Calculations on an O atom (bonded to 3 Al at 1.77 to 1.80 Å; 2.2 Å from the defect's centre; 2.7 Å into the amorphous Al2O3 from the interface) at an O vacancy (charge +2; 1.7 Å into the amorphous Al2O3 from the interface) in a stack of Al₂O₃/In₀.₅Ga₀.₅As(001) with the substrate ending in a cation plane with r2SCAN ΔSCF on HSE06 geometries (remark: atoms' shifts narrowly missed their lab check; one small model of the interface; the alloy is an ordered stand-in) yield an oxygen 1s binding energy minus its average over the interior of the amorphous Al₂O₃ lacking the defect of 1.30 eV. Calculations on O bound to the Ta vacancy in TiTaN₂ (I4₁/amd, no. 141) (O next to 1 Ti and 2 Ta and 3 N, one Ti atom moved from its own site to a site of Ta, including the vacancy's formation, O taken from O2 gas, removed Ta referred to the pure element) with RPBE on rescaled r2SCAN geometries (remark: not checked against measurements; the real crystal is probably full of vacancies, unlike this ideal one) yield a heat of solution without zero-point correction of 0.04 eV and an energy of solution corrected for zero-point vibrations using r2SCAN frequencies of 0.11 eV. With harmonic transition-state theory on RPBE//rev-vdW-DF2, we obtain for SiH₂I₂* dissociation into SiHI₂* and H* on the Si-terminated (112) surface of tetragonal MoSi₂ with 14.5 preadsorbed F atoms per nm² (1.24 nm² cell) (remark: the surface itself rearranges; an adsorbed state may be short-lived; the layer has a lower arrangement that the search missed; the layer rearranges into a higher form than its reference, and a lower one may exist; may include a further rebuilding of the surface; the reactant is unbound in this method, so this means little) a log10(k1/s⁻¹), forward step, T = 200 °C of -10.0, a log10(k1/s⁻¹), forward step, T = 300 °C of -6.1 and a log10(k1/s⁻¹), forward step, T = 400 °C of -3.3. With r2SCAN meta-GGA, we obtain for antipolar orthorhombic (Pbca) HfO2 with Al on 12.5% of the cation sites and compensating vacancies on 3.12% of the O sites (clamped to the polar phase's (111) plane at -2% biaxial strain, in its own lowest orientation, one quasi-random Hf28Al4O62 cell) (remark: not checked against measurements; a more distorted form of the stress-free polar phase is lower) a total energy difference with respect to the Pca2_1 ferroelectric film of -18.4 meV per formula unit.